Calculated properties

amorphous InGaZnO4 generated with a cooling rate of 270 K/ps, Ga atom (bonded to 5 O; 2.90 Å from the defect) at interstitial H (charge -1; as a hydroxyl; nearest metals Ga at 2.3 Å, Ga at 2.6 Å, In at 2.9 Å, Ga at 2.9 Å and Zn at 3.0 Å) by HSE06 on r2SCAN geometries (remark: such values missed their lab check; a learned potential made the glass; metals trap two of the electrons, and in HSE06 such forms are almost never as stable as charge +1; includes a lasting rearrangement of the glass) => ⁷¹Ga C_Q 19.5 MHz
glassy Ga2O3, Ga atom (bonded to 6 O; 3.99 Å from the defect) at an O vacancy (charge 0; the missing O was bonded to 3 Ga; nearest metals Ga at 1.2 Å, Ga at 1.9 Å, Ga at 2.5 Å, Ga at 3.3 Å and Ga at 3.4 Å) by LAK on r2SCAN geometries (remark: such values missed their lab check; a learned potential made the glass; includes a lasting rearrangement of the glass) => ⁷¹Ga C_Q -18.7 MHz
amorphous In-Ga-Zn oxide (In:Ga:Zn = 2:2:1), Ga atom (bonded to 4 O and 1 H; to 4 O without the defect; 1.69 Å from the defect) at interstitial H (charge -1; as H on metal; nearest metals Zn at 1.7 Å, Ga at 1.7 Å, Ga at 3.1 Å, Ga at 3.4 Å and Zn at 3.5 Å) by r²SCAN (remark: such values missed their lab check; a learned potential made the glass; usually not the lowest form at this charge) => ⁷¹Ga C_Q -11.5 MHz, EFG asymmetry parameter η 0.59
amorphous indium gallium zinc oxide with an atomic ratio of In:Ga:Zn = 1:4:1, Ga atom (bonded to 4 O; to 5 O without the defect; 3.57 Å from the defect) at an O vacancy (charge +2; the missing O was bonded to 1 In and 2 Ga; nearest metals Ga at 1.7 Å, Ga at 2.1 Å, In at 2.8 Å, Zn at 3.0 Å and Ga at 3.4 Å) by LAK on r2SCAN geometries (remark: such values missed their lab check; a learned potential made the glass) => ⁷¹Ga C_Q 21.6 MHz